Compound; Symmetry; Case; Functional; Result
TiNb2Ge6; C222; -; r2SCAN; "lattice constant a 4.948 Å; lattice constant b 8.595 Å; lattice constant c 6.779 Å; density 7.712 g/cm³; mean distance to the nearest neighbour 2.662 Å; shortest distance between two atoms 2.652 Å"
Cd6S5Se; P-4m2; Hg_Cd center (site 1 of 3), substitution level 1/12; r2SCAN; "lattice constant a 4.195 Å; lattice constant c 17.77 Å; mean distance from the doped site to its 4 nearest neighbours 2.575 Å; change in volume per atom 0.244 %"
WMoS2Te2; Pm; -; r²SCAN+rVV10; "lattice constant a 5.770 Å; lattice constant b 3.348 Å; lattice constant c 13.70 Å"
Cs2SbOF5; I4mm; -; r2SCAN; "lattice constant a 6.331 Å; lattice constant c 9.800 Å"
Be2Si2PAs3; C2; Ge_As center (site 1 of 2), 16.7% Ge doping; r2SCAN; "lattice constant a 11.72 Å; lattice constant b 5.300 Å; lattice constant c 5.262 Å; mean distance from the doped site to its 4 nearest neighbours 2.328 Å; change in volume per atom 0.323 %"
MgPdGa; Pnma; -; r2SCAN; "lattice constant a 5.848 Å; lattice constant b 4.177 Å; lattice constant c 8.079 Å; density 6.746 g/cm³; mean distance to the nearest neighbour 2.598 Å; shortest distance between two atoms 2.525 Å"
high-pressure clinoenstatite (MgSiO3); C2/c; Fe_Si center, 25% Fe doping; HSE06; "lattice constant a 9.513 Å; lattice constant b 8.828 Å; lattice constant c 5.073 Å; mean distance from the doped site to its 4 nearest neighbours 1.785 Å; change in volume per atom 2.223 %"
Ba2IrO4; I4/mmm; Al substituting for Ir, 1 in 5; r2SCAN; "lattice constant a 3.996 Å; lattice constant c 13.31 Å; mean distance from the doped site to its 6 nearest neighbours 1.972 Å; change in volume per atom -0.988 %"
Cd4Hg3ZnS8; Pm; In_Hg center (site 3 of 3), 16.7% In doping; r2SCAN; "lattice constant a 10.13 Å; lattice constant b 4.126 Å; lattice constant c 10.16 Å; mean distance from the doped site to its 4 nearest neighbours 2.507 Å; change in volume per atom 0.950 %"
Sn5Si7; Pmm2; Sb_Si center (site 3 of 7), substitution level 1/14; r2SCAN; "lattice constant a 4.219 Å; lattice constant b 4.226 Å; lattice constant c 17.79 Å; mean distance from the doped site to its 4 nearest neighbours 2.731 Å; change in volume per atom 2.539 %"
fluorite-type CoSi2; Fm-3m; Ge substituting for Co, 1 in 8; r2SCAN; "lattice constant a 5.379 Å; mean distance from the doped site to its 8 nearest neighbours 2.521 Å; change in volume per atom 3.676 %"
Ba2C2Br; C2/c; -; r2SCAN; "lattice constant a 15.95 Å; lattice constant b 4.633 Å; lattice constant c 7.759 Å; density 4.481 g/cm³; mean distance to the nearest neighbour 2.300 Å; β of the conventional cell 101.8 °"